Simulation summary

Within HSE06, neutral P_i in ordered In0.375Al0.625P0.125As0.875 [Cm, No. 8] (48-atom supercell, referenced to the pure elements) (remark: doubtful: it includes the strain energy of another functional's geometry) is found to have a defect formation energy of 2.77 eV. Within r2SCAN, a neutral Co interstitial in BaOsCoO6 [P312] (27-atom cell, from the pure elements) (remark: doubtful) is found to have a defect formation energy of -0.95 eV.